formula; space group; theory; result
ZnMnGeO4; Pnma; r2SCAN+U; E(VB) − E(VB−1) in the spin channel of the valence-band maximum 0.00 eV
LaGdO2Cl2; P4mm; r2SCAN; E(VB) − E(VB−1) in the spin channel of the valence-band maximum 0.00 eV
Tl3Ba2UTe6; C2/m; r2SCAN+rVV10; E(VB) − E(VB−1) in the spin channel of the valence-band maximum 0.01 eV
BaMn2FeH8; P-3; r2SCAN; E(VB) − E(VB−1) in the spin channel of the valence-band maximum 0.03 eV
KTlMnBr4; P2_1/m; r2SCAN+U+rVV10; E(VB) − E(VB−1) in the spin channel of the valence-band maximum 0.00 eV
CsZnRuF6; Imma; r2SCAN; E(VB) − E(VB−1) in the spin channel of the valence-band maximum 0.16 eV
C3H8CoN2O6; P212121; r2SCAN+U+rVV10; E(VB) − E(VB−1) in the spin channel of the valence-band maximum 0.00 eV
LiMnTiO4; C2/c; r2SCAN+U; E(VB) − E(VB−1) in the spin channel of the valence-band maximum 1.30 eV
BaMnF6; Fm-3m; r2SCAN+U; E(VB) − E(VB−1) in the spin channel of the valence-band maximum 0.00 eV
KTlRhF6; P312; r2SCAN; E(VB) − E(VB−1) in the spin channel of the valence-band maximum 0.08 eV
Mn2Ti3Sb(PO4)6; R3; r2SCAN+U; "E(VB) − E(VB−1) in the spin channel of the valence-band maximum 0.87 eV; separation of the valence-band edges of the two spin channels 0.86 eV"
KHg2VBr8; P-1; r2SCAN+rVV10; E(VB) − E(VB−1) in the spin channel of the valence-band maximum 0.13 eV
NaRuCl5; C2/c; r2SCAN+rVV10; E(VB) − E(VB−1) in the spin channel of the valence-band maximum 0.00 eV
Ca2Fe2O5; Fmmm; r2SCAN+U; E(VB) − E(VB−1) in the spin channel of the valence-band maximum 0.00 eV
K2NpGeS4; P2/m; r2SCAN+rVV10; E(VB) − E(VB−1) in the spin channel of the valence-band maximum 0.28 eV
Lu2MnTiO6; P2_1/c; r2SCAN+U; E(VB) − E(VB−1) in the spin channel of the valence-band maximum 0.00 eV
CoSc6Br10; P-1; r2SCAN+rVV10; E(VB) − E(VB−1) in the spin channel of the valence-band maximum 0.01 eV
TlAuPaTe3; P2_1/m; r2SCAN+rVV10; E(VB) − E(VB−1) in the spin channel of the valence-band maximum 0.00 eV
K3Sc3TcO8; R-3m; r2SCAN; E(VB) − E(VB−1) in the spin channel of the valence-band maximum 0.09 eV
Ca4NiCo3Si8O24; P1; r2SCAN+U; E(VB) − E(VB−1) in the spin channel of the valence-band maximum 0.05 eV
Li3Tc2O6; C2/m; r2SCAN; E(VB) − E(VB−1) in the spin channel of the valence-band maximum 0.02 eV
NpTaO5; C2/c; r2SCAN; E(VB) − E(VB−1) in the spin channel of the valence-band maximum 0.03 eV
CoGaAlS4; P4_122; r2SCAN; E(VB) − E(VB−1) in the spin channel of the valence-band maximum 0.00 eV
MnGa2S4 (manganese thiogallate); C2/c; r2SCAN; E(VB) − E(VB−1) in the spin channel of the valence-band maximum 0.00 eV